HSE06 on r²SCAN geometries predicts that an O atom (bonded to 1 Ga and 3 Zn; 2.93 Å from the defect) at an O vacancy (charge 0; the missing O was bonded to 2 Ga and 1 Zn; nearest metals Zn at 1.6 Å, Ga at 1.8 Å, Ga at 1.8 Å, Zn at 3.2 Å and In at 3.4 Å) in amorphous InGaZnO4 (cooled at 270 K/ps) (remark: such values missed their lab check; a learned potential made the glass; the sign means little, as η is near 1) has a ¹⁷O quadrupolar coupling constant C_Q of 2.39 MHz.
r²SCAN + one-dimensional multiphonon theory with HSE06 coupling predicts that the Se_O defect in m-hafnium oxide (O site with 3 Hf ligands, mean bond length 2.08 Å, net spin moment 1 μB when the charge is +1 and 0 μB when it is 0) (remark: it has rearranged away from the named sites; one charge is never the lowest (negative U); from an extrapolated curve; other routes probably dominate; such values missed their lab check badly, and real capture can be far faster) has a direct multiphonon electron capture cross-section at room temperature, charge state +1 of 6.3e-23 cm².
r²SCAN predicts that the Cu_i defect in diamond cubic silicon (charge state +1) has a Cu–Si interatomic distance (4 closest Si neighbours) of 2.42 angstrom and a 5th to 10th shortest Cu–Si interatomic distance of 2.74 angstrom.
r²SCAN gives ZB AlN containing 8.33% gallium (cation basis) (zero pressure, one Al44Ga4N48 SQS) an a lattice parameter of 4.381 angstrom.
RPBE//rev-vdW-DF2 predicts that the elementary step AlHCl* + * → AlCl* + H* on Cu(111) (remark: this method puts whole depositions too far uphill) has an energy of reaction with all species adsorbed separately of -0.27 eV.
CCSD(T)//ωB97X-D3(BJ) gives gaseous HCOOH (name: formic acid) an IE_v of 11.57 eV and an adiabatic ionization energy (AIE) of 11.27 eV.
scalar-relativistic r²SCAN gives a single gas-phase pair of neutral P and Sr atoms (Sr → P (at rest), vs. E_lab, classical scattering on the repulsive part of V(r), lowest state found) (remark: not checked against measurements) a nuclear contribution to the stopping cross section at 383 eV of 595 eV Å², a nuclear contribution to the stopping cross section at 1149 eV of 1040 eV Å², a nuclear contribution to the stopping cross section at 3829 eV of 1630 eV Å² and a nuclear contribution to the stopping cross section at 11487 eV of 2310 eV Å².
RPBE//rev-vdW-DF2 predicts that AlCl2 adsorbed on Al/Sc-terminated Al3Sc(111) (remark: the same calculation in rev-vdW-DF2 missed its lab check) has a formation energy relative to Al(s), HCl(g) and H2(g) of -2.71 eV.